strontium calcium gallium silicide (SrCa3Ga4Si4) [P-6m2] / DFT (r2SCAN) / shear modulus: 43 GPa / Young's modulus: 104 GPa